Computed values

compound, space group, system, method, remark, result
Sn3Ag7Au2, Amm2, "gold-site mercury, 1 in 6", PBEsol, "doubtful: the k-mesh, or the interpolation on it, may be too coarse", unit cell dimension b 3.129 angstrom; c 15.46 angstrom
RbKPt2O4, Amm2, -, r2SCAN, -, ΔEf -1.06 eV per atom